Computed values

Formula & Symmetry & Case & Theory & Remark & Result \\
\hline
Ti-Co-Zn compound Ti$_{4}$CoZn$_{3}$ & P4/mmm & - & PET-OMat-S (machine-learned potential) & - & incompressibility 120 GPa \\
KPF$_{6}$(11-20) surface & R-3 & d$_{slab}$ = 14.6 Å & vdW-DF-cx & doubtful: it includes the strain energy of another functional's geometry & E$_{surf}$ 0.3 J/m² \\
Ta-Pt-Ni compound TaPt$_{2}$Ni & Pmmn & (100) face, d$_{slab}$ = 6.6 Å & HSEsol+SOC & - & calculated bandgap 0.0 eV \\
Fe$_{8}$N (iron nitride) & I4/mmm & - & PBEsol+DMFT & - & largest paramagnetic-state d-shell local moment at long times 2.308 μ_B; largest equal-time local magnetic moment of any d shell 2.633 μ_B \\
MgCd$_{3}$S$_{3}$Se(010) surface & Cm & d$_{slab}$ = 8.3 Å & r²SCAN+rVV10 & doubtful: it includes the strain energy of another functional's geometry & E$_{surf}$ 0.6 J/m² \\
MgCN2 & R-3m & Cd substituting for Mg, 1 in 8 & GAM & - & calculated largest spacing between adjacent energy levels near the Fermi level 3.213 eV; calculated HOMO-LUMO gap 3.213 eV \\
Ti4Mo & P21/m & (010) surface, 4.4 Å film & hybrid DFT (HSE06) & - & electron work function 3.9 eV \\
Ag-Al compound Ag$_{4}$Al$_{3}$ & Cm & - & hybrid DFT (HSE06) & - & calculated bandgap 0.0 eV \\
SrMgZn$_{2}$F$_{8}$ (strontium magnesium zinc fluoride) & Cmmm & Al on the Zn site, sublattice concentration 1/8 & DFT (r2SCAN) & - & cell length a 6.602 Å; lattice constant b 6.928 Å; c-axis length 6.849 Å; average bond length at the dopant site (6 nearest neighbors) 1.802 Å; change in cell volume per atom 0.152 % \\
In7P6As & Imm2 & Si substituting for In (site 3 of 4), 1 in 14 & hybrid DFT (HSE06) & doubtful & energy of substitution 1.5 eV \\
Ti-Pd compound TiPd$_{7}$ & C2/m & Ni on the Pd site (next to 12 Pd), sublattice concentration 1/28 & DFT (r2SCAN) & - & cell length a 5.512 Å; lattice constant b 5.512 Å; c-axis length 8.249 Å; average bond length at the dopant site (12 nearest neighbors) 2.755 Å; change in cell volume per atom -0.605 % \\
InGa$_{3}$Al$_{2}$As$_{6}$ (indium gallium aluminum arsenide) & P1 & Sn on the In site, sublattice concentration 1/4 & DFT (r2SCAN) & - & cell length a 4.065 Å; lattice constant b 7.068 Å; c-axis length 10.78 Å; average bond length at the dopant site (4 nearest neighbors) 2.601 Å; change in cell volume per atom 0.740 % \\